Computed values

amorphous InGaZnO4, O atom (bonded to 1 In, 1 Ga and 2 Zn; 3.99 Å from the defect) at interstitial H (charge -1; as a hydroxyl; nearest metals In at 2.5 Å, Ga at 2.6 Å, Ga at 2.7 Å, In at 2.8 Å and Ga at 2.9 Å) by r²SCAN (remark: such values missed their lab check; a learned potential made the glass; metals trap two of the electrons, and in HSE06 such forms are almost never as stable as charge +1) -> nuclear quadrupole coupling constant C_Q of ¹⁷O -2.64 MHz, EFG asymmetry parameter η 0.56